DFT results

* orthorhombic FeO₄Sb (Cmmm, No. 65): r²SCAN formation enthalpy -1.60 eV atom⁻¹
* ZrV2O7 (R-3): r²SCAN mean atomic volume 19.4 Å³ per atom